Q: What does r2SCAN ΔSCF on HSE06+D3(BJ) geometries give for an added F atom (bonded to 1 H at 1.08 Å; 1.3 Å into the amorphous SiO2 from the interface) at an S vacancy with added 2 F (charge -1; spin moment 1 μB; 0.7 Å into the monolayer MoS2 from the interface) in a stack of a-SiO₂-coated MoS₂ monolayer (remark: atoms' shifts narrowly missed their lab check; one small model of the interface; the mean of any spin-split line; includes a wider rearrangement of the stack; atoms move off their sites)?
A: The F 1s binding energy referenced to the valence band maximum of monolayer MoS₂, single-line calibrated is 682.54 eV.

Q: What does PBEsol ΔSCF on r2SCAN+rVV10 geometries give for an F atom (in CF; bonded to C) of reacted CF2 (split into CF (on Al and O) and F (on Al)) on pristine surface of amorphous Al₂O₃ (adsorbed at an areal density of 0.90/nm²) (remark: its lab check passed, but had no case like this; one small patch, and a learned potential made the glass; other products may be lower)?
A: The E_B(F 1s) (adsorbate-free surface E_vac = 0, calibrated to one experimental line) is 693.28 eV.

Q: What does PBEsol ΔSCF on r2SCAN+rVV10 geometries give for an F atom (bonded to C; one of 6 alike) of intact adsorbed hexafluoroacetylacetone (enol) on clean In₀.₅Ga₀.₅As(110) slab (adsorbed at an areal density of 0.69/nm²) (remark: its lab check passed, but had no case like this; the alloy is an ordered stand-in)?
A: The E_B(F 1s) (adsorbate-free surface E_vac = 0, calibrated to one experimental line) is 692.55 eV.

Q: What does r2SCAN ΔSCF on r2SCAN+rVV10 geometries give for an F atom (bonded to C; F-C 1.37 Å; one of 3 alike) of intact adsorbed hexafluoroacetylacetone (enol) on clean MgO(100) slab (adsorbed at an areal density of 0.71/nm²) (remark: its lab check passed, but had no case like this; at best metastable, as a reacted form is lower; a bond of the surface opens)?
A: The E_B(F 1s) (adsorbate-free surface E_vac = 0, calibrated to one experimental line) is 692.21 eV.

Task: estimate the HSE06 ΔSCF on r2SCAN+rVV10 geometries result for an F atom (bonded to Hf of the surface) of reacted SF4 (split into F3S (on O) and F (on Hf)) on hydroxyl-covered monoclinic HfO₂(1̄11) with OH densities of 2.3 nm⁻² (terminal) and 2.3 nm⁻² (bridging) (adsorbed at an areal density of 0.76/nm²) (remark: its lab check passed, but had no case like this; other products may be lower).
Answer: E_B(F 1s) (adsorbate-free surface E_vac = 0, calibrated to one experimental line) 688.74 eV

Q: What does PBEsol ΔSCF on r2SCAN+rVV10 geometries give for an F atom (in F2S; bonded to S; one of 2 alike) of reacted SF4 (split into F2S (on Co) and 2 × F (on Co)) on bare Co(0001) (coverage 1.19 per nm²) (remark: its lab check passed, but had no case like this; other products may be lower)?
A: The F 1s core-level binding energy relative to E_F (calibrated against one experimental peak) is 684.43 eV.

Task: estimate the r2SCAN ΔSCF on r2SCAN+rVV10 geometries result for an F atom (bonded to Zr of the surface) of reacted SiMe3F (split into C3H9Si (on O) and F (on Zr)) on bare monoclinic ZrO2(-111) (coverage 0.75 per nm²) (remark: its lab check passed, but had no case like this; other products may be lower).
Answer: E_B(F 1s) (adsorbate-free surface E_vac = 0, calibrated to one experimental line) 689.00 eV

Q: What does r2SCAN ΔSCF on r2SCAN+rVV10 geometries give for a surface F atom (bonded to Al, and to Al of the adsorbate; 0.1 Å below the adsorbate-free surface's top heavy atom) beside intact adsorbed AlMe2Cl on AlN(0001) with 0.75 F per top-layer Al atom (adsorbed at an areal density of 1.00/nm²) (remark: its lab check passed, but had no case like this; the slab has an unscreened polarization field; the slab's own field lowers the top's lines by roughly 0.55 eV against the substrate's; at best metastable, as a reacted form is lower; a bond of the surface opens)?
A: The E_B(F 1s) (adsorbate-free surface E_vac = 0, calibrated to one experimental line) is 693.58 eV.

Task: estimate the r2SCAN ΔSCF result for an added F atom (bonded to 1 Ti at 2.08 Å and 2 Zr at 2.14 to 2.64 Å; 2.0 Å into the monoclinic ZrO2(010) from the electrode's outer plane) at F on O's site (2.0 Å into the monoclinic ZrO2(010) from the electrode's outer plane) in a stack of TiN(001)/monoclinic ZrO₂(010)/TiN(001) capacitor with excess oxygen (5.5 atoms/nm²) (remark: atoms' shifts narrowly missed their lab check; one small model of the interface; the oxide's binding energies are probably too high).
Answer: Fermi-level-referenced F 1s binding energy (calibrated with one measured line) 685.26 eV

Task: estimate the HSE06 ΔSCF result for an added F atom (bonded to 1 Si at 1.66 Å; 0.6 Å into the Si from the interface) at a regular Si-Si bond with added F (charge +1; 0.9 Å into the Si from the interface) in a stack of Si4O5N2 on Si(001) (remark: atoms' shifts narrowly missed their lab check; one small model of the interface).
Answer: F 1s BE (vs. Si VBM, calibrated to one measured peak) 686.27 eV

Q: What does PBEsol ΔSCF on r2SCAN+rVV10 geometries give for an F atom (in F5W; bonded to W; accepting an H bond from O; one of 4 alike) of the adsorbed product of the step O-H* + WF6 → O-WF5* + HF on 4H-SiC(0001) with each outermost Si capped by one OH (adsorbed at an areal density of 1.02/nm²) (remark: its lab check passed, but had no case like this; an idealized termination; the product may have lower forms; less sure, as electrons probably drifted into a level that the hole pulls down)?
A: The E_B(F 1s) (adsorbate-free surface E_vac = 0, calibrated to one experimental line) is 690.81 eV.

Task: estimate the r2SCAN ΔSCF on r2SCAN+rVV10 geometries result for an F atom (bonded to Ta, and to Ir of the surface; one of 2 alike) of intact adsorbed TaF5 on Ir(111) with one fcc-bound O atom per four top-layer Ir atoms (2×2 periodicity) (adsorbed at an areal density of 0.98/nm²) (remark: its lab check passed, but had no case like this; a bond of the surface opens).
Answer: F 1s core-level binding energy relative to E_F (calibrated against one experimental peak) 683.61 eV